reaction Ni(tmeda)Cl2* + Si* → Ni(tmeda)Cl* + SiCl* on Ni/Si-terminated NiSi(010) (axes b < a < c), tmeda: tetramethylethylenediamine by r2SCAN+rVV10//rev-vdW-DF2 (remark: this method puts whole depositions too far uphill) -> reaction energy (each species adsorbed separately) -0.73 eV
GaF3(01-12) at its fivefold site, ligand transfer F* + AlCl(CH3)2 → Cl* + AlF(CH3)2, which hands Cl to a top Ga atom (originally bonded to 5 F; already with 2 Cl in place of as many F), 2.01 nm² cell by ωB97M-V//r2SCAN+rVV10 (remark: not checked against measurements; other bonds change too; the ligand ends on another atom) -> reaction energy (from the separated reactants to the separated products) -0.59 eV
Al(C2H5)Cl2(ads) → AlCl2(ads) + C2H5(ads) on Ni2Al3(10-11) with Al termination by optB88-vdW//rev-vdW-DF2 (remark: this method puts whole depositions too far uphill) -> reaction energy (each species adsorbed separately) 0.24 eV
InGaZnO₄ in non-crystalline form, reaction In-O + HBr → In-Br + H-O of one molecule with one In-O bond, at one 2.07 Å In–O bond chosen for a low-energy product, with the attacked In bonded to 6 O and the leaving O bonded to 1 Ga and 2 In at 98° and 159° to the bond by rev-vdW-DF2 on r2SCAN+rVV10 geometries (remark: the same calculation in r2SCAN+rVV10 missed its lab check on reaction energies; a learned potential made the glass; other bonds change too; the search is unsure in glasses with a metal; the molecule falls apart with no barrier) -> reaction energy (from the free gas and the empty glass, negative if favourable) -0.18 eV
cleavage of SiH₃Cl* into SiH₃* + Cl* on a Mo₃Si(110) slab terminated by Si and pre-covered by 3.7 PF₃ per nm², slab area 1.35 × 10⁻¹⁴ cm² per cell by r2SCAN+rVV10//rev-vdW-DF2 (remark: not checked against measurements; the layer rearranges into a higher form than its reference, and a lower one may exist) -> reaction energy (each species adsorbed separately) 0.02 eV
CH₃CH₂OH* → CH₃CH₂O* + H* on Mo(110) precovered with 4.5 N(CH₃)₂/nm², slab area 1.12 × 10⁻¹⁴ cm² per cell by optB88-vdW//rev-vdW-DF2 (remark: not checked against measurements; the layer rearranges into a higher form than its reference, and a lower one may exist) -> reaction energy (each species adsorbed separately) -1.59 eV
the reaction Ir(hfac)* + O* → Ir(CF3C(O)CC(CF3)O)* + OH* on Ir(100), hfac: hexafluoroacetylacetonate by r2SCAN+rVV10//rev-vdW-DF2 (remark: this method puts whole depositions too far uphill) -> reaction energy (each species adsorbed separately) -0.37 eV
NH₂NH* → NH₂N* + H* on Rh(100) by optB88-vdW//rev-vdW-DF2 (remark: not checked against measurements) -> reaction energy (each species adsorbed separately) 0.04 eV
H-Ge(111) surface with each top Ge atom singly terminated, etch step (*Ge)SiBr3 → *GeBr + SiBr2(g) (SiBr2 leaving), simulation box with 1.25 nm² in-plane area by HSE06-D3(BJ)//r2SCAN+rVV10 (remark: not checked against measurements) -> reaction energy (to the adsorbed products, before desorption) 1.52 eV
amorphous SiBCN with 8 at.% H (Si₂₈B₂₄N₅₄C₈H₁₀ model), reaction B-N + CH3OH → B-OCH3 + H-N of one molecule with one B-N bond, at one 1.46 Å bond selected for its low-energy transition state, attacked B coordinated to 2 N and 1 C, leaving N to 1 B and 2 Si at 109° and 114° to that bond by PBE0-D3(BJ) on r2SCAN+rVV10 geometries (remark: the same calculation in r2SCAN+rVV10 missed its lab check on reaction energies; the glass is a bond-switching model; this glass's gap and easiest reactions may be those of defects; the attacked bond doesn't fully break) -> reaction energy (from the free gas and the empty glass, negative if favourable) -0.96 eV
CF₃CHCHC(CF₃)O* → CF₃CCHC(CF₃)O* + H* step on the (101) face of Al/Cu-terminated θ-CuAl₂ by rev-vdW-DF2 (remark: not checked against measurements; the surface itself rearranges) -> reaction energy (each species adsorbed separately) 0.19 eV
clean Ge(001)-2x1, reaction SiH2Cl2(g) → SiHCl2* + H* (dissociative adsorption; SiHCl2 goes to the B atom and H to the Ge atom) at the two atoms of one dimer (bare Ge and bare B), slab model with a 2.56 nm² lateral cell by HSE06-D3(BJ)//r2SCAN+rVV10 (remark: not checked against measurements) -> reaction energy (from the separated reactants to the product, at the best site found) -2.33 eV
elementary step CH₂OH* + * → CHOH* + H* on NiAl(100) with Al termination by rev-vdW-DF2 (remark: not checked against measurements) -> reaction energy (each species adsorbed separately) 0.27 eV
otherwise clean GaN(10-10), reaction H* + H* → H2(g) (recombinative desorption) at two bonded surface atoms (B-H and N-H), 1.32 nm² cell by RPBE//r2SCAN+rVV10 (remark: not checked against measurements) -> reaction energy (to the separated products) 0.48 eV, reaction energy (to the adsorbed products, before desorption) 0.52 eV, desorption energy of the gaseous product -0.04 eV
amorphous GeO2, reaction Ge-O + HCl → Ge-Cl + H-O of one molecule with one Ge-O bond, at one 1.75 Å bond picked for a low transition state, with the attacked Ge bonded to 4 O, and the leaving O to 2 Ge at an angle of 128° to the bond by r2SCAN on r2SCAN+rVV10 geometries (remark: the same calculation in r2SCAN+rVV10 missed its lab check on reaction energies; a learned potential made the glass) -> reaction energy (from the free gas and the empty glass, negative if favourable) -0.15 eV
bare Cu(110) facet, reaction CoCp(CO)2 → Co(C5H5)(CO)* + CO* (dissociative adsorption), slab model with a 1.08 nm² lateral cell by RPBE//r2SCAN+rVV10 (remark: not checked against measurements) -> reaction energy (from the separated reactants to the product) 0.16 eV, reaction energy (from the separated reactants to the product, at the best site found) -0.08 eV